Simulation summary

formula & space group & system & theory & remark & calculated energy gap [eV] & measured \\
\hline
CaTiF6 & Fm-3m & - & HSE06 & - & 7.0 & - \\
B2Al3As4Sb & Imm2 & - & HSE06 & - & 0.9 & - \\
AgAu$_{2}$In$_{2}$Pt & R3m, no. 160 & P = 3 GPa & HSE06 & - & 0.0 & - \\
inverse Heusler CoGeMn$_{2}$ & F$\bar{4}$3m, no. 216 & - & PBEsol+DMFT & - & 0.0 & - \\
FeNi$_{4}$Pd$_{3}$ & I4/mmm, no. 139 & - & WC & - & 0.0 & - \\
CsCl-type CoFe & - & - & PBEsol & - & 0.0 & CoFe (phase not stated): band gap 0 eV (metallic, no gap) \\
Ir8Li3ZnGe4 & I4/mmm & - & PBEsol & - & 0.0 & - \\
antiperovskite Ca3SnO & Pm-3m & -1.5% uniaxial strain along [111] & HSE12s & doubtful & 0.4 & - \\
HgSSe$_{3}$Zn$_{3}$ & Cm, no. 8 & +2.4% (001) biaxial strain, out-of-plane dimension fixed & HSE06 & - & 1.5 & - \\
AlInS$_{3}$ & R3c, no. 161 & - & GW (G0W0@PBE) & - & 2.6 & - \\
CdTa$_{2}$O$_{6}$ (cadmium metatantalate) & C2/m, no. 12 & - & SCAN & - & 4.3 & - \\
ClCoF & P2$_{1}$/m, no. 11 & ++−− spin pattern & B3PW91 & - & 3.8 & - \\
CrFeV$_{2}$ & Fm$\bar{3}$m, no. 225 & shear strain of +4.5% between the [110] and [001] directions & WC & - & 0.0 & - \\
Cu$_{2}$GeMgTe$_{4}$ & Amm2, no. 38 & - & optB88-vdW & - & 0.0 & - \\
Bi$_{4}$Ca$_{4}$CsK$_{2}$Rb & I4mm, no. 107 & - & vdW-DF2 & - & 0.9 & - \\
CaGe$_{2}$Rh$_{3}$ & P6/mmm, no. 191 & -3% [0001] uniaxial strain, lateral dimensions fixed & PBEsol & - & 0.0 & - \\
SSe$_{9}$Zr$_{5}$ & P3m1, no. 156 & under biaxial strain of -3% in the (0001) plane & rVV10 & - & 0.0 & - \\
thortveitite (scandium disilicate) & C2/m, no. 12 & - & B3LYP & - & 6.5 & - \\
CuAlSe2 & Cm & on the lattice of CuAlS2 & PBEsol & - & 0.0 & unstrained CuAlSe2 (phase not stated): band gap 2.65 eV (110 K, direct, A transition, phase-shift-difference spectroscopy) \\
F$_{6}$InIr & R$\bar{3}$m, no. 166 & - & HSE06 & - & 4.0 & - \\
Ag$_{3}$Ga$_{2}$Ti$_{5}$ & P3m1, no. 156 & - & r2SCAN & - & 0.0 & - \\
mu-Nb6Co7 & R-3m & at 15 GPa & PBEsol+DMFT & - & 0.0 & - \\
CoMn$_{3}$Ni$_{4}$ & P4/mmm, no. 123 & - & SCAN & - & 0.0 & - \\
Al$_{3}$Co$_{4}$Ge & P4/mmm, no. 123 & P = 10 GPa & HSEsol & - & 0.0 & - \\